{"compound": "clean NiSi(010) (Pnma setting, b the shortest axis)", "system": "surface Ni atom (bonded to 4 Si, and to Cl of the adsorbate; 0.1 Å above the adsorbate-free surface's top heavy atom) beside intact adsorbed WCl5, coverage 0.89 per nm²", "method": "RPBE ΔSCF on r²SCAN+rVV10 geometries", "remark": "its lab check passed, but had no case like this; the thin slab distorts; the surface is metastable, as it has a lower form; its calibration, in a metal, may not carry over; at best metastable, as a reacted form is lower", "core-level Ni 2p3/2 binding energy (from the Fermi level, calibrated to one measured line) [eV]": 852.81}